* thermally activated ALD of Rh on rhodium (111) with a Rh(hexafluoroacetylacetonato)(CO)2 half-cycle followed by the N2O half-cycle, doses: 10 Pa for 2 s then 100 Pa for 10 s, with 5 s purges, hfac: hexafluoroacetylacetonate: a mean-field microkinetic model on rev-vdW-DF2 (worse than guessing on published processes) (remark: this model missed its lab check; the model has no sink for the precursor's carbon, so any that stays limits growth; no sign that the precursor is stable; rests on which adsorbates are assumed to crowd each other; the precursor may go on decomposing, so the real window may end far lower; the film may be impure) upper temperature limit of the ALD window (scanned from 50 to 400 °C) 400 °C
* Mo thermal ALD process Mo(CH2CHCHCH2)3/O2/H2 on Mo(110), doses: 10 Pa for 2 s then 100 Pa for 10 s then 100 Pa for 10 s, with 5 s purges: a mean-field microkinetic model on rev-vdW-DF2 (worse than guessing on published processes) (remark: this model missed its lab check; depends on steps whose barriers are unknown; the precursor already loosens a ligand as it lands; the model has no sink for the precursor's carbon, so any that stays limits growth; no sign that the precursor is stable; saturation is unsure, as dense layers rebuild the surface; rests on which adsorbates are assumed to crowd each other; the precursor may go on decomposing, so the real window may end far lower; the film may be impure) upper temperature limit of the ALD window (scanned from 50 to 400 °C) 400 °C
* thermal ALD of Ir on Ir(111) from IrCl(CO)3, then O2, then H2, doses: 10 Pa for 2 s then 100 Pa for 10 s then 100 Pa for 10 s, with 5 s purges: a mean-field microkinetic model on r²SCAN+rVV10//rev-vdW-DF2 (worse than guessing on published processes) (remark: this model missed its lab check; the model has no sink for the precursor's carbon, so any that stays limits growth; no sign that the precursor is stable) upper temperature limit of the ALD window (scanned from 50 to 400 °C) 300 °C
* plasma-free (thermal) ALD of Ru on Ru(10-15) (pulse order: Ru(acac)2(CO)2, O3, H2), doses: 10 Pa for 2 s then 100 Pa for 10 s then 100 Pa for 10 s, with 5 s purges, acac: acetylacetonate: a mean-field microkinetic model on r²SCAN+rVV10//rev-vdW-DF2 (worse than guessing on published processes) (remark: this model missed its lab check; every site acts as a step edge in the model; the precursor already loosens a ligand as it lands; the model has no sink for the precursor's carbon, so any that stays limits growth; no sign that the precursor is stable) upper temperature limit of the ALD window (scanned from 50 to 400 °C) 400 °C